DFT results

Within RPBE + defect scattering theory, interstitial O in Pd2Al3 (space group P-3m1) (remark: not checked against measurements) is found to have a direction-averaged residual resistivity per atomic percent in the dilute limit of 20.1 μΩ cm per at.%.
Within rev-vdW-DF2//r2SCAN+rVV10, the reaction Mg(HCOO)2* → Mg vacancy + Mg(HCOO)2(g) at a top Mg atom (originally bonded to 5 Cl) on MgCl2(10-14) (surface area of 1.56 nm² per cell) (remark: not checked against measurements) is found to have a desorption energy of the volatile etch product of 2.90 eV.
Within r2SCAN-D4//ωB97X-D3(BJ), the gas-phase dissociative electron attachment e⁻ + Si(nPr)(OMe) → Si(nPr)⁻ + OCH3 (remark: not checked against measurements) is found to have a thermochemical threshold at 0 K of 3.36 eV.
wurtzite Zn0.67Mg0.33O with Sn on 2.08% of the cation sites and compensating vacancies on 2.08% of the cation sites (stress-free, one quasi-random Zn30Mg16SnO48 cell, uniform polarization reversal through the layered hexagonal structure) was studied in HSE06 on r2SCAN+rVV10 geometries, where its theoretical band-gap energy (at the transition state) equals 3.42 eV.
Within r2SCAN+rVV10//rev-vdW-DF2, the breakdown of the acetylacetonate complex Al(N(CH3)2)2(acac) into Al(N(CH3)2)(acac) and N(CH3)2 (all adsorbed) on the aluminum/iridium-terminated (110) face of IrAl (acac: acetylacetonate) (remark: the same calculation in rev-vdW-DF2 missed its lab check) is found to have an E_a from the adsorbed reactant of 0.84 eV and a transition-state energy relative to the gas-phase reactant of -2.28 eV.
the perovskite modification of CaHfO3 (film orientation: (111), biaxial strain: +2%, SG: P21/c, axes: pseudocubic a ≤ b ≤ c, T: 0 K, single domain, constant strain) was studied in PBEsol (remark: not checked against measurements), where its large-signal out-of-plane permittivity over ±1 MV/cm equals 34.1, its out-of-plane induced polarization at 1 MV/cm equals 2.93 μC/cm2 and its dielectric energy storage density under a field of 1 MV/cm perpendicular to the film equals 1.46 J/cm³.
Within HSE06, C incorporated on the O sublattice complexed with an O vacancy defect in monoclinic ZrO2 (space group No. 14) (charge -1, spin 1/2, on the O site with 4 Zr at a mean 2.21 Å and the O site with 3 Zr at a mean 2.09 Å, about C1 symmetry, nucleus: C with 4 Zr at 2.10 to 2.19 Å, part of the defect, 4.38 Å from the atom with the most spin) is found to have a ¹³C hyperfine tensor eigenvalue with the smallest absolute value of -3.54 MHz, a principal ¹³C hyperfine coupling constant of intermediate magnitude of -4.35 MHz, an A(¹³C) principal value (largest in magnitude) of 6.04 MHz and a core-polarization contribution to the ¹³C isotropic hyperfine coupling constant of -1.87 MHz.
The band of the antisymmetric N-H stretch of NH2 bonded to Hf and Si (mixed with the N-H stretch of weakly hydrogen-bonded NH bonded to two Si; one mode per cell) at the reacting site after the step N-H* + Hf(NMe2)4 → N-Hf(NMe2)3* + HNMe2 on β-Si3N4(0001) with NH2 and NH coverages of 6.0 and 6.0 nm⁻² (in-plane cell area of 1.5 nm²) was studied in PBEsol (remark: the product may have lower forms), where its avg. bond length (stretching bonds) equals 1.027 Å.
Within RPBE//rev-vdW-DF2, the reaction SiClI3* → SiClI2* + I* on Ni/Si-terminated NiSi(111) (remark: the saddle is mainly another motion than the bond's breaking) is found to have a transition-state energy relative to the gas-phase reactant of 0.57 eV.
Vac_Si-mediated P_Si diffusion in 4H-SiC (path: the lowest for long-range travel within one plane, charge +1) was studied in PBEsol (remark: a change of spin could lower the barrier; a rival form or path lies close; not checked against measurements), where its migration volume ΔV_m = ∂E_m/∂P equals 10.1 Å^3, its dE_m/dε for in-plane biaxial strain, (001) plane (ε > 0 in tension) equals -84 meV/%, its smallest signed change in migration barrier per unit tensile strain over all orientations, uniaxial stress along [100] equals -93 meV/% and its largest (most positive) strain coefficient of the migration energy among orientations, under uniaxial tension along [100] equals 87 meV/%.
Within r2SCAN+rVV10, a free-standing Hf0.5Zr0.5O2 slab (parent phase: polar orthorhombic Pca21, orientation: (111), cation layers: 2) (polarization along the c axis, alternating Hf/Zr layers, coverage of 4 H2O per 45 Å² on each surface) (remark: not checked against measurements; some molecules are loosely bound and turn easily; sensitive to the arrangement of H; the k-mesh can miss a band edge) is found to have an ionisation potential at the positive polar surface of 5.73 eV, an E_vac − E_VBM at the negative polar surface of 6.03 eV, an E_ea (positively polarised face) of 1.13 eV, an E_vac − E_CBM at the negative polar face of 1.44 eV and a theoretical band-gap energy (counting any surface states) of 4.60 eV.
Within r2SCAN+rVV10, the reaction H* + H* → H2(g) (recombinative desorption) at the two atoms of one dimer (Si-H and Ge-H) on H-terminated Si0.5Ge0.5(001)-(2×1), pseudomorphically strained to Si (−2.0%) (A = 2.36 nm² per surface cell) (remark: one random arrangement of the alloy; other bonds change too; the surface rearranged as it relaxed) is found to have a zero-point energy correction to the activation energy of -0.09 eV and a ΔE_ZPE of the reaction, with the products at infinite separation of -0.15 eV.